Computed values

crystal, case, method, remark, net W growth per cycle (200 °C) [atoms/nm²]
thermal ALD cycle W(CO)₆ / purge / N₂O / purge for W on W(110), "doses: 10 Pa for 2 s then 100 Pa for 10 s, with 5 s purges", a mean-field microkinetic model on r2SCAN+rVV10//rev-vdW-DF2 (worse than guessing on published processes), "this model missed its lab check; the model has no sink for the precursor's carbon, so any that stays limits growth; saturation is unsure, as dense layers rebuild the surface; self-limited growth, with solid W17O47 favoured", 0.99